Calculated properties

1. Cd1 Se3 Zn2 (Cc): r2SCAN's bands fitted to HSE06's (with spin-orbit coupling) band gap of the bands used, in HSE06 with spin-orbit coupling 1.94 eV
2. Cu2SiSe3 (Cc): r2SCAN's bands fitted to HSE06's (with spin-orbit coupling) band gap of the bands used, in HSE06 with spin-orbit coupling 1.47 eV
3. ScVO2(SO3)2 (P21/c): r2SCAN's bands fitted to HSE06's (with spin-orbit coupling) band gap of the bands used, in HSE06 with spin-orbit coupling 3.55 eV
4. Ag2 Ga2 S3 Te1 (C2): r2SCAN's bands fitted to HSE06's (with spin-orbit coupling) band gap of the bands used, in HSE06 with spin-orbit coupling 1.92 eV
5. Ag2 Al1 In1 S2 Se2 (C2): r2SCAN's bands fitted to HSE06's (with spin-orbit coupling) band gap of the bands used, in HSE06 with spin-orbit coupling 1.93 eV
6. Cd1 O4 Zn3 (P-43m): r2SCAN's bands fitted to HSE06's (with spin-orbit coupling) band gap of the bands used, in HSE06 with spin-orbit coupling 1.91 eV
7. Ag1 Ga1 Se3 Zn1 (Cm): r2SCAN's bands fitted to HSE06's (with spin-orbit coupling) band gap of the bands used, in HSE06 with spin-orbit coupling 1.14 eV
8. Cd1 Ga1 Sb1 Te1 (R3m): r2SCAN's bands fitted to HSE06's (with spin-orbit coupling) band gap of the bands used, in HSE06 with spin-orbit coupling 0.59 eV
9. Nb2 Ni3 Se8 (Pbam): r2SCAN's bands fitted to HSE06's (with spin-orbit coupling) band gap of the bands used, in HSE06 with spin-orbit coupling 0.63 eV
10. Ge1 In1 Te3 (R-3), temperature: 600, bands: hse06, carriers: electrons, doping: 19: r2SCAN's bands fitted to HSE06's (with spin-orbit coupling) band gap of the bands used, in HSE06 with spin-orbit coupling 0.95 eV
11. Cu2 S2 Si1 Te2 Zn1 (C2): r2SCAN's bands fitted to HSE06's (with spin-orbit coupling) band gap of the bands used, in HSE06 with spin-orbit coupling 1.69 eV
12. Ag1 As2 Ga3 Se2 (P-4m2): r2SCAN's bands fitted to HSE06's (with spin-orbit coupling) band gap of the bands used, in HSE06 with spin-orbit coupling 0.87 eV
13. In2 Te6 Zn3 (R3): r2SCAN's bands fitted to HSE06's (with spin-orbit coupling) band gap of the bands used, in HSE06 with spin-orbit coupling 1.25 eV
14. tetradymite (Bi2Te2S): r2SCAN's bands fitted to HSE06's (with spin-orbit coupling) band gap of the bands used, in HSE06 with spin-orbit coupling 0.11 eV
15. Ag1 Ga1 S2 Se2 Zn2 (Cm): r2SCAN's bands fitted to HSE06's (with spin-orbit coupling) band gap of the bands used, in HSE06 with spin-orbit coupling 1.45 eV
16. B1 O3 Sb1 Sr3 (P63/mmc): r2SCAN's bands fitted to HSE06's (with spin-orbit coupling) band gap of the bands used, in HSE06 with spin-orbit coupling 2.78 eV